Calculated properties

the Mg-Zr-Co compound Mg2ZrCo (space group P4mm) was studied in r²SCAN, where its resistivity times mean free path along worst axis equals 31.8 ×10⁻¹⁶ Ω m².
Within HSE, the sodium silver copper fluoride NaAgCuF6 (space group P42nm) is found to have a theoretical least direct gap of 2.28 eV.
Ba8PdAgAu2 (space group P2/m) was studied in r²SCAN, where its elastic constant (C46) equals 0.0 GPa.
Within r²SCAN, TaO2 (space group P21/c) is found to have a bulk over shear modulus of 2.66, a longitudinal sound speed of 6.14 km/s, a transverse sound speed of 3.07 km/s, a mean sound speed of 3.45 km/s, a Debye temperature of 453 K and a minimum lattice thermal conductivity of 1.3 W/(m K).
Within r²SCAN, monoclinic Pt3Si is found to have an absorption of a small sphere in water (400 to 700 nm) of 13 μm²/μm³ and an absorption of a small sphere in water (700 to 1350 nm) of 4.0 μm²/μm³.
Within HSE, the sodium gadolinium osmium oxide NaGd2OsO6 (space group P21/c) is found to have a theoretical least direct gap of 2.71 eV.
Within r²SCAN, the Ti-Ta-Rh compound Ti8Ta2Rh (space group C2/m) is found to have an electrons per atom (filled shells, Ti 3d) of 2.9, a band centre from the Fermi level (filled shells, Ti 3d) of -1.38 eV, an electrons per atom (filled shells, Ta 5d) of 4.2, a band centre from the Fermi level (filled shells, Ta 5d) of -1.69 eV, an electrons per atom (filled shells, Rh 4d) of 8.3 and a band centre from the Fermi level (filled shells, Rh 4d) of -3.47 eV.
Within r²SCAN, AgInW2O8 (space group C2/c) is found to have an electrons per atom (filled shells, W 5d) of 3.0, a band centre from the valence band top (filled shells, W 5d) of -5.28 eV, an electrons per atom (filled shells, O 2p) of 4.8 and a band centre from the valence band top (filled shells, O 2p) of -3.71 eV.
Within r²SCAN, Nb4SnB2As (space group P-6m2) is found to have a theoretical band gap with spin-orbit coupling of 0.00 eV.
the holmium iridium silicide HoIrSi3 (space group I4mm) was studied in r²SCAN, where its interband ε2 (0.5 eV) equals 26, its interband ε2 (0.75 eV) equals 26, its interband ε2 (1 eV) equals 35, its interband ε2 (1.25 eV) equals 24, its interband ε2 (1.5 eV) equals 24 and its interband ε2 (2 eV) equals 24.
the calcium silver indium bromide CaAgIn2Br5 (space group Cmc21) was studied in r2SCAN+rVV10, where its formation energy equals -1.18 eV/atom.
Within r2SCAN+rVV10, C16H20AuN4NaO4S6 (space group P-1) is found to have a hole mass (at 12° from b) of 0.55 m_e and a hole mass (at 9° from [10−1]) of 7.8 m_e.